DFT results

InGaZnO4 in the amorphous state, Ga atom (bonded to 4 O; 3.90 Å from the defect) at an O vacancy (charge +2; the missing O was bonded to 1 In and 2 Zn; nearest metals In at 2.2 Å, Zn at 2.4 Å, Zn at 2.5 Å, Ga at 2.7 Å and Ga at 2.8 Å) | r²SCAN (remark: such values missed their lab check; a learned potential made the glass; the sign means little, as η is near 1) | ⁷¹Ga quadrupolar coupling constant C_Q: 10.3 MHz | quadrupolar asymmetry: 0.91
Ga2O3 in the amorphous state, Ga atom (bonded to 5 O; to 4 O without the defect; 3.83 Å from the defect) at an O vacancy holding one H (charge -1; as H on metal; the missing O was bonded to 4 Ga; nearest metals Ga at 1.9 Å, Ga at 2.1 Å, Ga at 2.2 Å, Ga at 2.3 Å and Ga at 3.2 Å) | HSE06 on r2SCAN geometries (remark: such values missed their lab check; a learned potential made the glass; metals trap two of the electrons, and in HSE06 such forms are almost never as stable as charge +1) | ⁷¹Ga quadrupolar coupling constant C_Q: -10.8 MHz